Calculations on a surface Zr atom (bonded to 6 O; 1.3 Å below the adsorbate-free surface's top heavy atom) beside intact adsorbed AlMe2Cl on monoclinic ZrO2(-111) hydroxylated to 4.5 bridged OH groups/nm² (coverage 0.75 per nm²) with HSE06 ΔSCF on r2SCAN+rVV10 geometries (remark: its lab check passed, but had no case like this; partly dissociated, with a bond stretched by over 18%; its calibration, in a metal, may not carry over; a bond of the surface opens; less sure for a transition metal in a compound) yield a Zr 3d5/2 core ionization energy (relative to the vacuum level of the surface with no adsorbate, calibrated using one experimental peak) of 186.61 eV.